Calculated properties

Within optB86b-vdW, the (001) surface plane of lead fluoride (PbF2) [P41212] (10.0 Å thick) is found to have a theoretical bandgap energy of 4.01 eV. As measured, bulk PbF2 (CaF2 type, Fm-3m) has a band gap of 5.0 eV (approximate).